Calculated properties

amorphous HfO2 with 6.7 OH per nm², O atom (in a molecule with no bond to the surface; bonded to C; one of 6 alike) of intact adsorbed Mo(CO)6, coverage 0.84 per nm² by r²SCAN ΔSCF on r²SCAN+rVV10 geometries (remark: its lab check passed, but had no case like this; one small patch, and a learned potential made the glass) => O 1s core-level binding energy (CLBE, from the surface's pre-adsorption vacuum level, aligned to one measured peak) 538.79 eV, O 1s binding energy shift relative to the substrate peak 4.44 eV, O 1s initial-state shift vs. the substrate line 3.86 eV, final-state relaxation term in BE(O 1s) − BE(substrate O 1s) 0.58 eV
freestanding ZrO2 membrane with (001) faces and 6 cation layers, derived from the polar oIII polymorph (Pca2_1), polarization along c, 1×2 surface cell, positive and negative polar surfaces bearing 2 OH⁻ and 2 H⁺ respectively, Zn-doped (1 on Zr sites, with 1 O vacancy, per 53 Å² cell), dopants in the surface cation layer on the negative side by r²SCAN on r²SCAN+rVV10 geometries (remark: not checked against measurements; sensitive to the arrangement of H) => change in E_vac(positive polar face) − E_vac(negative polar face) due to doping -0.91 eV
CH3* on Al/Cu-terminated θ-CuAl2(101), slab cell with a surface area of 1.41 nm² by r²SCAN+rVV10//rev-vdW-DF2 (remark: not checked against measurements; at best metastable in rev-vdW-DF2) => average adsorption energy per adsorbate at a coverage of 8.5 nm⁻² (negative if bound) -1.86 eV, average adsorption energy per adsorbate at a coverage of 9.9 nm⁻² (negative if bound) -1.73 eV
a shorted capacitor of wurtzite Al0.67Sc0.33N (0001) between Ir-ended IrAl(001) electrodes, 8 cation planes thick, ordered alloy with zigzag chains of the rarer cation, CsCl-type IrAl strained to fit the film, abrupt single-domain model, polarized from bottom to top, with one N moved from the film's outermost layer into the electrode at the bottom interface, one per 83 Å², neutral cell by RPBE on r²SCAN+rVV10 geometries (remark: not checked against measurements; the electrode is strained by up to 5.7%) => energy change on moving that nitrogen atom into the electrode 3.21 eV
Se-doped 2H-WS2 (P63/mmc) with 1% of S sites substituted (3.7×10²⁰ cm⁻³), neutral dopants periodically arranged in the layered bulk, cell fixed to the undoped r2SCAN+rVV10 one, spin-orbit interaction omitted by r²SCAN on r²SCAN+rVV10 geometries (remark: the same calculation in HSE06 missed its lab check) => theoretical change in the gap between the host-like VBM and CBM on doping -0.004 eV
SiH2I2 adsorbed on Co/Si-terminated CoSi(100) precovered with 1.9 (EtCp) per nm², slab cell with a surface area of 1.56 nm² by rev-vdW-DF2 (remark: it may split as it lands) => Bader charge on the adsorbate (net) -0.22 e, adsorption-induced work function change 0.31 eV, ω_max of the adsorbate (harmonic) 2181 cm^-1
the reaction CN* → C* + N* on Co/Si-terminated CoSi2(110) by rev-vdW-DF2 (remark: not checked against measurements) => ΔE_rxn (species adsorbed separately) 0.33 eV
c-BN, substitutional Se on the N site, best-case growth conditions for incorporation, μ_Se = -0.11 eV and μ_N = -2.26 eV with the elemental standard states as zero by r²SCAN with HSE06 band edges + a hydrogenic model with r²SCAN's band mass (remark: not converged with the cell's size; not checked against measurements) => formation energy (charge 0, Fermi level at VBM) 9.96 eV
reaction Ir(MeCp)(cod)(g) + 9/2 CH3OH(g) → Ir(s) + 7 C2H4(g) + 9/2 HCHO(g), cod: 1,5-cyclooctadiene by rev-vdW-DF2 (remark: this method missed its lab check, putting depositions too far uphill) => E_elec(products) − E_elec(reactants) 6.93 eV, Gibbs free energy change at 200 °C for gaseous reactants and products each at 1 bar 1.19 eV, Gibbs free energy change at 300 °C for gaseous reactants and products each at 1 bar 0.17 eV, Gibbs free energy change at 400 °C for gaseous reactants and products each at 1 bar -0.85 eV
bare (010) face of beta-Ga2O3, F atom (bonded to Mo, and to Ga of the surface; one of 3 alike) of intact adsorbed MoF6, surface concentration Γ = 0.73 nm⁻² by PBEsol ΔSCF on r²SCAN+rVV10 geometries (remark: its lab check passed, but had no case like this; the surface is metastable, as it has a lower form; partly dissociated, with a bond stretched by over 18%; at best metastable, as a reacted form is lower; a bond of the surface opens) => F 1s core-level binding energy (CLBE, from the surface's pre-adsorption vacuum level, aligned to one measured peak) 690.99 eV
InP(100)-(2×2) surface whose top layer is P dimers, each with one H, etch step *PH + HCl(g) → Cl (on 2 In) + *PH-H (HCl splitting its H-Cl bond), 1.39 nm² slab cell by HSE06-D3(BJ)//r²SCAN+rVV10 (remark: not checked against measurements) => activation energy E_a, referenced to the adsorbed state 0.74 eV, transition-state energy relative to the separated reactants 0.30 eV, backward reaction barrier 1.24 eV
transition state for acid hydrolysis of the Al-N bond of Al(OH)F(H2O)-NHAl(OH)2(H2O) (an AlN cluster model) by H3O⁺ in water, 3 further explicit waters, etchant at 1 mol/L, hydrolysis; at this point: Al-N breaks and H transfer by ωB97M-V/SMD//B3LYP-D4 => WBI of the Al–N bond to the leaving group 0.12, central Al atomic charge (IAO) 1.56 e, IAO-derived partial atomic charge on the N being displaced -1.06 e
Fe_3/F-TiN(111) (full F layer on the next N sites), no chemical reaction with the support by RPBE (remark: the same calculation in r2SCAN+rVV10 missed its lab check; rests on an intact structure that is metastable against reacting with the surface; an idealized termination) => energy difference between heaped or upright and flat-lying structures (former minus latter) -0.16 eV
an O vacancy holding one H in amorphous In-Sn oxide (In:Sn = 5:1), mean over sites, Fermi level at the conduction band minimum, against ½O2 and ½H2 by r2SCAN (remark: a learned potential made the glass; not checked against measurements) => defect formation energy, q = +1 2.55 eV
HfZrO4 (hafnium zirconium oxide) (space group #7), substitutional Y on the Zr site adjacent to substitutional Ta on the Hf site, polar orthorhombic phase, Hf and Zr in alternate (001) planes, charge +1, spin 1/2, about C1 symmetry, nucleus: O with 2 Hf at 2.09 to 2.13 Å, 1 Zr at 2.20 Å and 1 Y at 3.02 Å, 2.7 Å from the atom with the most spin by HSE06 (remark: a lower, rearranged state exists) => ¹⁷O Fermi contact term -8.15 MHz, A_dip(¹⁷O) (A∥ = A_iso + 2A_dip) -8.53 MHz, ¹⁷O NQCC 0.88 MHz, η 0.44, spin-up minus spin-down electron count in the atom's Voronoi cell 0.048 electrons, atomic s spin population ρ_s (PAW sphere) 0.001 electrons
MoN (space group Pnma), Ir migration by the vacancy mechanism, on Mo's site, paired with a vacancy of Mo, axes b < c < a by RPBE on r²SCAN geometries (remark: the same calculation in r2SCAN missed its lab check; the perfect host can distort, which makes this less sure) => E_a for diffusion at constant c_v 2.17 eV